Simulation summary

freestanding (100)-oriented HfO2 thin film 4 cation layers thick, cut from the ferroelectric orthorhombic Pca2_1 phase, polarization axis c, lattice free to relax in plane, areas based on the as-cleaved geometry, adsorbate-free | r2SCAN+rVV10 (remark: not checked against measurements; the film left that phase as it relaxed, and what it became depends on the search) | mean metal–ligand bond distance ⟨d⟩ in metal layer 1 numbered from the surface and averaged over the two faces 2.060 Å | mean metal–ligand bond distance ⟨d⟩ in metal layer 2 numbered from the surface and averaged over the two faces 2.110 Å
freestanding ZrO2 membrane with (110) faces and 8 cation layers, derived from the monoclinic P21/c polymorph, adsorbate: O as peroxide, atoms added per face per cell: 3, cell area: 39 Å² | r2SCAN+rVV10 (remark: not checked against measurements) | mean metal–ligand bond distance ⟨d⟩ in metal layer 1 numbered from the surface and averaged over the two faces 2.110 Å | mean metal–ligand bond distance ⟨d⟩ in metal layer 2 numbered from the surface and averaged over the two faces 2.171 Å | mean metal–ligand bond distance ⟨d⟩ in metal layer 3 numbered from the surface and averaged over the two faces 2.142 Å | mean metal–ligand bond distance ⟨d⟩ in metal layer 4 numbered from the surface and averaged over the two faces 2.142 Å
freestanding Hf0.5Zr0.5O2 membrane with (-111) faces and 5 cation layers, derived from the monoclinic P21/c polymorph, alternating Hf and Zr planes, 4 O replaced by NH per 44 Å² cell on each surface | r2SCAN+rVV10 (remark: not checked against measurements; sensitive to the arrangement of H) | average nearest-neighbour bond length in cation plane 1 starting from the higher-vacuum-level face 2.162 Å | average nearest-neighbour bond length in cation plane 2 starting from the higher-vacuum-level face 2.137 Å | average nearest-neighbour bond length in cation plane 3 starting from the higher-vacuum-level face 2.132 Å | average nearest-neighbour bond length in cation plane 4 starting from the higher-vacuum-level face 2.145 Å | average nearest-neighbour bond length in cation plane 5 starting from the higher-vacuum-level face 2.146 Å